Computed values

- SeS3 [P21]: HSE06 calculated least direct gap 2.89 eV
- zinc-blende BeSe: HSE06 calculated least direct gap 5.43 eV, density 4.28 g/cm³, energy above competing phases -939 meV/atom [experiment: smallest direct gap 5.5 eV (zincblende, direct gap at zone centre), density 4.315 g/cm³ (sphalerite)]
- Zn3(BO3)F3 [P63/m]: HSE06 calculated least direct gap 5.38 eV
- ThZr2O6 [P-1]: HSE06 calculated least direct gap 5.58 eV
- double perovskite La2ZnRhO6: HSE06 calculated least direct gap 1.57 eV
- AlSb [F-43m]: HSE06 calculated least direct gap 2.31 eV, calculated band gap with spin-orbit coupling 1.54 eV [experiment: smallest direct gap 2.2 eV (zincblende, 300 K), band gap 1.62 eV (zincblende)]
- ScO(OH) [R-3m]: vdW-DF-cx calculated least direct gap 4.76 eV
- Na3TlF6 [P21/c]: HSE06 calculated least direct gap 5.60 eV